DFT-LDA gives (Al, F) co-substituted perovskite BaTiO3 (1 Al on Ti sites and 1 F on O sites per 8 formula units) (lowest arrangement found, stress-free, space group Cm, pseudocubic axes a ≤ b ≤ c, single domain at 0 K and fixed strain) (remark: the same calculation in r2SCAN+rVV10 missed its lab check; a very soft mode makes the permittivity uncertain along one axis; functionals disagree over twofold along one direction; the cell is polar, so this may be a frozen ferroelectric's response) a mean static permittivity of 720, a static permittivity along a of 1060, a static permittivity along b of 1060 and a static permittivity along c of 38.7.
optB88-vdW//rev-vdW-DF2 gives the elementary step NO* → N* + O* on the Al-terminated (110) surface of γ-phase TiAl (remark: the same calculation in rev-vdW-DF2 missed its lab check; no saddle was found on the path) an energy of the proposed path's top above the adsorbed reactant of 0.00 eV.
HSE06 on r²SCAN geometries predicts that a Zn atom (bonded to 4 O; 3.82 Å from the defect) at an O vacancy holding one H (charge +1; as H on metal; the missing O was bonded to 1 In and 3 Zn; nearest metals Zn at 1.8 Å, In at 2.1 Å, Zn at 2.3 Å, Zn at 2.5 Å and Zn at 3.6 Å) in non-crystalline In–Ga–Zn oxide with [In]:[Ga]:[Zn] = 1:1:2 (remark: such values missed their lab check; a learned potential made the glass) has a quadrupole coupling C_Q of ⁶⁷Zn of 26.3 MHz.
rev-vdW-DF2//r²SCAN+rVV10 gives the etch step *AlF3 + HF(g) → *AlF3-F + H (on 1 O) (HF splitting its H-F bond) on fluorinated α-Al2O3(1-102), with 8.2 terminal F and 8.2 bridging F per nm² (1.22 nm² cell) (remark: not checked against measurements; a higher saddle may lie on the way; a lower path may exist; a surface atom is also pulled from its site; the saddle covers only a later part of the step; the surface is metastable, as it has a lower form) an activation barrier (from the adsorbed state) of 2.57 eV and a transition-state energy (relative to the separated reactants) of 1.25 eV.
HSE06 (relaxed in HSE06) predicts that an interstitial O2 molecule in amorphous Ga-Zn oxide (Ga:Zn = 1:1) (at a site beside a void where it rests at charge 0 as a triplet O2 molecule, with O bonded to no metal, and O bonded to Zn at 2.39 Å, Fermi level at the conduction band minimum, against O2 gas) (remark: a learned potential made the glass; not checked against measurements, and a related check on crystals missed; without dispersion; one site in one model) has a formation energy (charge 0) of 1.50 eV, a formation energy (charge -1) of 0.51 eV and a formation energy (charge -2) of -0.71 eV.
LAK on r²SCAN geometries gives an O atom (bonded to 1 In, 1 Ga and 1 Zn at 1.84 to 2.12 Å) in amorphous InGaZnO4 cooled from the melt at 3 K/ps (defect-free, quenched sample 7) (remark: such values missed their lab check; a learned potential made the glass; the sign means little, as η is near 1) a quadrupole coupling C_Q of ¹⁷O of -3.28 MHz.
PBE0-D3(BJ) on r²SCAN+rVV10 geometries predicts that one Kr atom in amorphous organosilicate dielectric (SiCOH) with a CH2 bridge fraction of 0.25 (model composition Si32C16O48H32) (at one cell's bottleneck, in a ring of 8 Si, 2 C and 6 O atoms, centred 1.7 Å from the nearest atom of the undisturbed glass, closest contact Kr to H 2.77 Å) (remark: not checked against measurements; the glass is a bond-switching model) has a barrier to permeation (highest point of the easiest path through the glass, relative to the free gas) of 0.93 eV and a barrier to diffusion (highest point of the easiest path through the glass, relative to the lowest site) of 1.18 eV.
DD-r²SCAN predicts that the point defect P_Si in hafnon (HfSiO4) (net spin 1 μB at charge -2 and 0 μB at charge -3) (remark: one charge is never the lowest (negative U); it has rearranged away from the named sites; one vibration describes it poorly; such barriers missed their lab check, and real ones can be far lower) has a classical capture barrier from the configuration-coordinate curves (electron capture at charge -2) of 0.07 eV, a Marcus capture barrier (electron capture at charge -2) of 0.01 eV and a Marcus capture barrier (hole capture at charge -3) of 2.24 eV.
PBE0-D4//rev-vdW-DF2 predicts that solid Al2(C5H10N)2H4 (C5H10N has SMILES C1CC[N-]CC1) (molecular crystal, space group P21/c, 2 formula units per primitive cell) (remark: the same calculation in rev-vdW-DF2 missed its lab check on differences between like compounds; melting and decomposition are ignored; this method overstates metal-organics' vapor pressures, on average over tenfold; a very soft mode may overstate the entropy and pressure) has a log10 of the vapor pressure in Pa (25 °C) of 0.0, a log10 of the vapor pressure in Pa (75 °C) of 2.3, a log10 of the vapor pressure in Pa (125 °C) of 4.0, a log10 of the vapor pressure in Pa (175 °C) of 5.4 and a sublimation temperature at a vapor pressure of 1 Torr of 343 K.
r2SCAN meta-GGA gives tetragonal (P42/nmc) HfO2 with Ca on 3.12% of the cation sites and compensating vacancies on 1.56% of the O sites (stress-free, one quasi-random Hf31CaO63 cell) (remark: not checked against measurements; the tetragonal cell is distorted, and is tetragonal only on average; the atoms moved further after the cell was relaxed, which leaves some stress) a mean optical permittivity of 4.65.
rev-vdW-DF2//r²SCAN+rVV10 gives restructured clean β-Ga2O3(010) after O-to-Br exchange of 2.9 O nm⁻² at 2 Br per O removed (1.37 nm² cell) (remark: a rebuilt layer, which a real surface needn't reach) a shift of the vacuum level from the unmodified surface (against the potential deep in the slab) of -0.32 eV.
rev-vdW-DF2//r²SCAN+rVV10 predicts that the reaction O-H* + Si(nPr)(OMe)3 → O-Si(nPr)(OMe)2* + MeOH (Si(nPr)(OMe)3 = trimethoxy(propyl)silane) on O-terminated TiN(111) with 1 ML O on the sites of the next N layer and H on 1/3 of the O atoms (0.93 nm² cell) (remark: r2SCAN+rVV10 missed its lab check on barriers) has a transition-state energy (relative to the separated reactants) of -0.19 eV.